{"formula": "cubic Mn3Pt", "sg": "Pm-3m", "xc": "WC", "remark": "not the ground state", "net spin moment [μ_B/atom]": 0.4}
{"formula": "orthorhombic BaPbMnO4", "sg": "Fmm2", "case": "on the lattice of BaCaMnO4", "xc": "GGA-PBEsol", "remark": "doubtful: it relaxed to a cell whose proportions differ from the given one's by over 8%", "net spin moment [μ_B/atom]": 0.0}
{"formula": "orthorhombic ZrCrSb", "sg": "Pnma", "xc": "HISS", "net spin moment [μ_B/atom]": 0.0}
{"formula": "tetragonal Ba2PrRuO6", "sg": "P4/mmm", "case": "+3% uniaxial strain along [100]", "xc": "HSE", "remark": "doubtful", "net spin moment [μ_B/atom]": 0.3}
{"formula": "hexagonal UCuSb", "sg": "P6_3/mmc", "xc": "r²SCAN", "net spin moment [μ_B/atom]": 1.0}
{"formula": "rhombohedral Eu3HgSTe3", "sg": "R3m", "xc": "HSE", "net spin moment [μ_B/atom]": 2.6}
{"formula": "cubic Mn3Sn", "sg": "Fm-3m", "xc": "BLYP", "remark": "not the ground state", "net spin moment [μ_B/atom]": 1.6}
{"formula": "hexagonal CsTiI3", "sg": "P6_3/mmc", "xc": "DFT-LDA", "net spin moment [μ_B/atom]": 0.3}
{"formula": "cubic InCr4NiSe8", "sg": "F-43m", "xc": "optB88-vdW", "remark": "doubtful", "net spin moment [μ_B/atom]": 0.8}
{"formula": "cubic CoFeAs", "sg": "F-43m", "xc": "GGA-PBEsol", "net spin moment [μ_B/atom]": 0.4}
{"formula": "orthorhombic AgNaMnTe2", "sg": "F222", "xc": "GGA-PBEsol", "net spin moment [μ_B/atom]": 0.0}
{"formula": "A-type Pu2O3", "case": "+3.6% uniaxial strain along [11-20]", "xc": "HSE", "net spin moment [μ_B/atom]": 2.0}
{"formula": "Ag2FeCuBi2O8", "sg": "P-4", "xc": "r²SCAN", "net spin moment [μ_B/atom]": 0.2}
{"formula": "rhombohedral CoWF6", "sg": "R-3", "case": "on the lattice of CoCrF6", "xc": "HSE", "net spin moment [μ_B/atom]": 0.1}
{"formula": "monoclinic Sr2CoN2O8", "sg": "C2/m", "case": "at 8 GPa", "xc": "GGA-PBEsol", "net spin moment [μ_B/atom]": 0.1}
{"formula": "orthorhombic Cs3RbIr2Cl2Br10", "sg": "Pmm2", "xc": "HSE12", "net spin moment [μ_B/atom]": 0.1}